{"compound": "Mn3 Na1 O6(100) slab", "space_group": "C2/m", "system": "9.4 Å thin film", "method": "r²SCAN", "magnetic moment per atom [μ_B/atom]": 0.97}
{"compound": "Mn3 Sb1", "system": "(111)-oriented film, t ≈ 9 Å, outermost Mn atoms replaced with Rh", "method": "LDA", "magnetic moment per atom [μ_B/atom]": 0.84}
{"compound": "Au1 Bi2 Sm1", "space_group": "P4/nmm", "method": "mTASK", "magnetic moment per atom [μ_B/atom]": 1.46}
{"compound": "Fe1 Ir2 Ni8(001) slab", "space_group": "C2/m", "system": "10.9 Å thin film", "method": "HSE06", "remark": "doubtful: the run may have ended in a false, metastable or unconverged electronic or spin state", "magnetic moment per atom [μ_B/atom]": 1.11}
{"compound": "fcc Ni", "method": "PBEsol+SOC", "magnetic moment per atom [μ_B/atom]": 0.61, "experiment": "saturation moment per atom = 0.61 μB (fcc, 298 K)"}
{"compound": "Ag1 Au1 Mn1(110) slab", "space_group": "I4mm", "system": "9.4 Å thin film", "method": "HSEsol", "magnetic moment per atom [μ_B/atom]": 1.55}
{"compound": "Cr2 Nb1 Se6", "space_group": "C2/m", "system": "freestanding sheet, 2 ML", "method": "HSE06", "magnetic moment per atom [μ_B/atom]": 0.61}
{"compound": "Fe3 Mn2 Ni3 Pt2(110) slab", "space_group": "P4mm", "system": "7.3 Å thin film", "method": "GGA-PBEsol", "remark": "not the ground state", "magnetic moment per atom [μ_B/atom]": 1.89}
{"compound": "Fe1 Mo2 Ta3", "space_group": "P4/mmm", "method": "LDA", "magnetic moment per atom [μ_B/atom]": 0.10}
{"compound": "La1 Ni3 Pt2", "space_group": "P6/mmm", "method": "r²SCAN", "magnetic moment per atom [μ_B/atom]": 0.30}
{"compound": "Fe3Pd4Co", "space_group": "I4/mmm", "method": "HSE06", "magnetic moment per atom [μ_B/atom]": 1.66}
{"compound": "Br6 Cs2 Mn1", "system": "(111)-oriented film, ca. 12 Å thick, in the ordered crystal's own setting, outermost Cs sites occupied by K", "method": "r²SCAN", "magnetic moment per atom [μ_B/atom]": 0.33}
{"compound": "Al4 Co1 Gd2 Ge2(001) slab", "space_group": "I4/mmm", "system": "9.7 Å thin film", "method": "HSE12s", "magnetic moment per atom [μ_B/atom]": 1.64}
{"compound": "Fe2 Si2 U1(100) slab", "space_group": "I4/mmm", "system": "3.9 Å thin film", "method": "GGA-PBEsol", "magnetic moment per atom [μ_B/atom]": 0.00}
{"compound": "zinc-blende MnSe", "space_group": "F-43m", "method": "HSE03", "magnetic moment per atom [μ_B/atom]": 2.50}
{"compound": "Ag1 Co2 Cu1(100) slab", "space_group": "I4/mmm", "system": "3.6 Å thin film", "method": "r²SCAN", "magnetic moment per atom [μ_B/atom]": 1.02}
{"compound": "Ba4 Cu1 Mn1 Si6", "space_group": "Fmm2", "method": "LDA", "remark": "not the ground state", "magnetic moment per atom [μ_B/atom]": 0.31}
{"compound": "Fe1 Sb1 Zr1(10-10) slab", "space_group": "P6_3mc", "system": "11.2 Å thin film", "method": "GGA-PBEsol", "magnetic moment per atom [μ_B/atom]": 0.42}
{"compound": "Al2 Cr1 Ir1", "space_group": "Fm-3m", "method": "r²SCAN", "magnetic moment per atom [μ_B/atom]": 0.81}
{"compound": "Co1 Ir2 Ru2(11-20) slab", "space_group": "R3m", "system": "9.3 Å thin film", "method": "r²SCAN", "magnetic moment per atom [μ_B/atom]": 0.57}
{"compound": "Co3 Ge2(10-11) slab", "space_group": "R-3m", "system": "4.2 Å thin film", "method": "GGA-PBEsol", "remark": "doubtful", "magnetic moment per atom [μ_B/atom]": 0.65}
{"compound": "F3 Ir2 O2", "system": "(001)-oriented film, ca. 11 Å thick, in the ordered crystal's own setting, outermost F sites occupied by Br", "method": "HSE06", "magnetic moment per atom [μ_B/atom]": 0.14}
{"compound": "Fe1 Zr3", "space_group": "P4/mmm", "method": "LDA", "magnetic moment per atom [μ_B/atom]": 0.16}
{"compound": "Er1 Ga4 V2", "space_group": "I4/mmm", "method": "GGA-PBEsol", "magnetic moment per atom [μ_B/atom]": 0.40}
{"compound": "Mn1 Pt1 Se4", "space_group": "C2/m", "system": "freestanding sheet, 2 ML", "method": "PBEsol+SOC", "remark": "not the ground state", "magnetic moment per atom [μ_B/atom]": 0.48}
{"compound": "CoNi5", "space_group": "Cmmm", "method": "r2SCAN+rVV10", "magnetic moment per atom [μ_B/atom]": 0.93}
{"compound": "eta-Mn3N2", "space_group": "I4/mmm", "system": "(110) surface, 5.9 Å film", "method": "r²SCAN", "remark": "not the ground state", "magnetic moment per atom [μ_B/atom]": 2.24}
{"compound": "Mn12SiGe3", "space_group": "Pm-3m", "method": "r2SCAN+rVV10", "remark": "doubtful: the cells may be in different spin or electronic states, so their differences needn't come from the stated change", "magnetic moment per atom [μ_B/atom]": 1.79}
{"compound": "wolframite-type FeVO4", "space_group": "P2/c", "method": "HSE06", "remark": "not the ground state", "magnetic moment per atom [μ_B/atom]": 0.83}
{"compound": "Ga1 Pd2 Sr2", "system": "(100)-oriented film, ca. 10 Å thick, in the ordered crystal's own setting, outermost Sr sites occupied by Eu", "method": "GGA-PBEsol", "magnetic moment per atom [μ_B/atom]": 1.40}
{"compound": "NbV3Te8", "space_group": "R-3m", "system": "sheet, 1 layer", "method": "HSE06+D3(BJ)", "magnetic moment per atom [μ_B/atom]": 0.38}
{"compound": "Fe1 Ge1 Rh2", "system": "(100)-oriented film, slab thickness of about 8 Å, surface indexed in the ordered cell", "method": "HSE12", "magnetic moment per atom [μ_B/atom]": 1.12}